{"formula": "surface reaction cyclo[CH(O)CHCHCH2CHCH](ads) → cyclo[CH(O)CHCHCHCHCH](ads) + H(ads) on Ir(100)", "xc": "RPBE//rev-vdW-DF2", "remark": "not checked against measurements", "reaction energy relative to isolated adsorbed species, without coadsorbate interactions [eV]": -0.18}
{"formula": "hydroxylated α-cristobalite SiO2(101) with 4.9 single silanols per nm²", "case": "etch step (*O)3SiF + HF(g) + NH3(g) → (*O)2SiF2 + *OH + NH3(g) (HF breaking the Si-O back bond, with NH3 as the proton's relay), periodic surface cell, 1.63 nm² in area", "xc": "HSE06-D3(BJ)//r2SCAN+rVV10", "remark": "not checked against measurements", "reaction energy from the separated reactants to the separated products [eV]": 0.19, "minimum ΔE_rxn over the sites sampled (separated reactants → separated products) [eV]": -0.32, "reaction energy before product desorption, relative to the separated reactants [eV]": -0.43}
{"formula": "reaction Hf(CH3O)(MeCp)2(CH3)* + H* → Hf(CH3O)(MeCp)(CH3)* + MeCpH* on Hf/N-terminated HfN(100)", "case": "MeCpH: 1-methylcyclopentadiene", "xc": "RPBE//rev-vdW-DF2", "remark": "this method puts whole depositions too far uphill", "reaction energy relative to isolated adsorbed species, without coadsorbate interactions [eV]": -0.29}
{"formula": "loss of one H atom from adsorbed CH3OH to the Ru(10-15) surface, leaving CH3O* and H*, at a CO precoverage of 8.9 per nm²", "case": "slab area 1.35 × 10⁻¹⁴ cm² per cell", "xc": "optB88-vdW//rev-vdW-DF2", "remark": "not checked against measurements; the layer rearranges into a higher form than its reference, and a lower one may exist; the search may have missed a lower arrangement of the layer", "reaction energy relative to isolated adsorbed species, without coadsorbate interactions [eV]": -0.38}
{"formula": "transfer of one Cl atom from adsorbed Al(Me-amd)Cl2 to the Al/Ru-terminated RuAl(110) surface to give adsorbed Al(Me-amd)Cl", "case": "Me-amd: N,N'-dimethylacetamidinate", "xc": "rev-vdW-DF2", "remark": "this method puts whole depositions too far uphill", "reaction energy relative to isolated adsorbed species, without coadsorbate interactions [eV]": -0.03}
{"formula": "NH3* → NH2* + H* step on the (111) facet of Rh precovered with 1.3 hfac per nm²", "case": "1.57 nm² cell, hfac: hexafluoroacetylacetonate", "xc": "rev-vdW-DF2", "remark": "not checked against measurements", "reaction energy relative to isolated adsorbed species, without coadsorbate interactions [eV]": 0.44}
{"formula": "reaction Ti(CH3CH(CH3)O)4* + H* → Ti(CH3CH(CH3)O)3* + CH3CH(CH3)OH* on Si/Ti-terminated C54-TiSi2(131) (axes a < b < c)", "xc": "rev-vdW-DF2", "remark": "this method puts whole depositions too far uphill", "reaction energy relative to isolated adsorbed species, without coadsorbate interactions [eV]": -0.69}
{"formula": "the reaction Al(N(CH3)2)2F* → Al(N(CH3)2)F* + N(CH3)2* on Al-terminated D023-ZrAl3(110)", "xc": "rev-vdW-DF2", "remark": "this method puts whole depositions too far uphill", "reaction energy relative to isolated adsorbed species, without coadsorbate interactions [eV]": -0.12}